{"formula": "ordered Mg0.9375Zn0.0625Ge0.5Si0.5N2", "sg": "P1", "xc": "r²SCANh", "ΔHf [eV/atom]": -0.99}
{"formula": "MnNb3O6", "sg": "C2/m", "xc": "r²SCAN", "ΔHf [eV/atom]": -2.52}
{"formula": "Ag6MgS4", "sg": "P42/nmc", "xc": "r²SCAN+rVV10", "ΔHf [eV/atom]": -0.34}
{"formula": "Rh2TaGa", "sg": "I4/mmm", "xc": "r²SCAN", "ΔHf [eV/atom]": -0.71}
{"formula": "tetragonal Mo2B", "sg": "I4/mcm", "xc": "r²SCAN", "ΔHf [eV/atom]": -0.33, "experiment": "formation enthalpy = -106.8 kJ/mol, or -0.369 eV/atom (tetragonal)"}
{"formula": "SbTeSe4", "sg": "P-1", "xc": "r²SCAN+rVV10", "ΔHf [eV/atom]": -0.05}
{"formula": "Rh2B", "sg": "Pnma", "xc": "r²SCAN", "ΔHf [eV/atom]": -0.23}
{"formula": "Mg2IrGe", "sg": "P63/mmc", "xc": "r²SCAN", "ΔHf [eV/atom]": -0.53}
{"formula": "Zr3TaN4", "sg": "R-3m", "xc": "r²SCAN", "ΔHf [eV/atom]": -1.71}
{"formula": "SrTe2", "sg": "I4/mcm", "xc": "rev-vdW-DF2", "ΔHf [eV/atom]": -1.17}
{"formula": "Cu2AlBSe4", "sg": "I-4", "xc": "r²SCAN", "ΔHf [eV/atom]": -0.46}
{"formula": "Sc4AsS3", "sg": "R-3m", "xc": "r²SCAN", "ΔHf [eV/atom]": -1.99}